{"compound": "rhombohedral zirconium indium carbide (Zr₆InC)", "space_group": "R-3", "method": "GGA-PBEsol", "electronic density of states near the Fermi level (within about 0.2 eV) [states/eV per atom]": 0.990, "Hill shear modulus [GPa]": 41.90, "VRH-averaged elastic modulus E [GPa]": 111.2, "elastic stiffness constant C11 [GPa]": 161.3, "elastic stiffness constant C12 [GPa]": 77.09, "elastic stiffness constant C13 [GPa]": 75.01}
{"compound": "orthorhombic niobium tungsten rhenium selenide (NbW₂ReSe₈)", "space_group": "Imm2", "system": "neutral Re_W, 24-site supercell, all Δμ = 0 relative to the elemental phases", "method": "PET-OMAD-S+D3(BJ) (machine-learned potential)", "energy of formation [eV]": 1.09}
{"compound": "orthorhombic ZnSiN₂", "system": "Fe_Si, site fraction 1/8", "method": "r²SCAN+rVV10", "energy of substitution [eV]": 4.90}
{"compound": "tetragonal ordered BeSe₀.₅Te₀.₅", "space_group": "I-42d", "method": "r²SCAN-L", "reciprocal of the direction-averaged inverse hole effective mass [m_0]": 0.442}
{"compound": "calcium magnesium sulfide (CaMgS₂)", "system": "film with its surfaces parallel to the (001) planes, roughly 8 angstroms thick, using the ordered phase's crystallographic axes, outermost magnesium atoms replaced by cadmium", "method": "GGA-PBEsol", "average nearest-neighbor distance [Å]": 2.547, "height difference Δz between the highest and lowest atoms [Å]": 5.792, "substituent–host NN distance in the slab [Å]": 2.465}
{"compound": "Ta2NbWCo8", "space_group": "P3m1", "system": "neutral Ta vacancy (next to 12 Co, 3 Ta and 1 W), 36-atom cell", "method": "r²SCAN+rVV10", "electronic density of states near the Fermi level (within about 0.4 eV) [states/eV per atom]": 1.071, "spin polarization near the Fermi level [%]": -28.06, "total spin moment per cell [μ_B]": 40.95, "largest local spin magnetic moment μ_spin [μ_B]": 1.798}
{"compound": "tetragonal MgCdTa₂Cu₈ intermetallic", "space_group": "P-4m2", "method": "r²SCAN", "cell volume per atom [Å^3/atom]": 13.6}
{"compound": "HfZr2S3Se3", "space_group": "R3", "method": "rVV10", "lowest optical phonon frequency at Γ (imaginary shown as negative) [1/cm]": 56.13}